Computed values

When Ba replacing Sr (BaSr) in SrRhAs (space group #194) (1/8 substitution) is calculated with r²SCAN+SOC, the electronic DOS in a window of about ±0.4 eV centered on the Fermi energy is 0.769 states/eV per atom. We ran PBEsol on Cd replacing Ga (CdGa) (site 3 of 4) in ordered Ga0.8Al0.2P0.2Sb0.8 (space group #160) (1/12 substitution) (remark: doubtful: it relaxed to a cell whose proportions differ from the given one's by over 8%) and found that its electronic DOS in a window of about ±0.4 eV centered on the Fermi energy is 0.149 states/eV per atom. We ran optB86b-vdW on Ni replacing Si (NiSi) in CaF2-type CoSi2 (1/32 substitution) and found that its electronic DOS in a window of about ±0.4 eV centered on the Fermi energy is 0.409 states/eV per atom. When Al replacing Si (AlSi) in Sc4SiAsS2 (space group #10) (1/4 substitution) is calculated with PBEsol, the electronic DOS in a window of about ±0.4 eV centered on the Fermi energy is 0.343 states/eV per atom. When ordered YSe0.75S0.25 (space group #221) is calculated with optB88-vdW (remark: doubtful: the average over energy may be far from the value at the Fermi level itself, and can even change the other way), the electronic DOS in a window of about ±0.4 eV centered on the Fermi energy is 0.501 states/eV per atom. We ran PBEsol on a neutral O interstitial (O_i) in ZrNb5N6 (space group #155) (48 atoms per supercell) and found that its electronic DOS in a window of about ±0.4 eV centered on the Fermi energy is 0.288 states/eV per atom. We ran SOGGA on Cd replacing Al (CdAl) (13-fold site) in Ti6Ir7Al16 (space group #225) (1/16 substitution) (remark: doubtful) and found that its electronic DOS in a window of about ±0.4 eV centered on the Fermi energy is 0.601 states/eV per atom. When Si replacing Sb (SiSb) in Y6FeSb2 (space group #189) (1/6 substitution) is calculated with HSE12s (remark: doubtful: the cells may be in different spin or electronic states, so their differences needn't come from the stated change), the electronic DOS in a window of about ±0.4 eV centered on the Fermi energy is 0.522 states/eV per atom, the spin polarization around the Fermi energy is 0.25 %, the cell spin magnetic moment is 6.578 μB and the max. atomic spin moment ms is 3.541 μB.